Computed values

1. Cs$_2$TlCl$_5$ (1 0 0) (space group I4mm, No. 107), 15.4 Å film: HISS+SOC E$_{vac}$ − E$_{CBM}$ 4.3 eV
2. GaAl$_2$PSb$_2$ (0 1 0) (space group Cm, No. 8), 10.5 Å film: HSEsol E$_{vac}$ − E$_{CBM}$ 4.2 eV
3. Sc$_2$InN$_3$ (1 0 0) (space group P4/nmm, No. 129), 9.6 Å film: MS-B86bl E$_{vac}$ − E$_{CBM}$ 3.2 eV
4. SrYAuSe$_3$, (010) slab, about 8 Å thick (on the ordered crystal's own axes), with S for the outermost Se: GAM E$_{vac}$ − E$_{CBM}$ 3.4 eV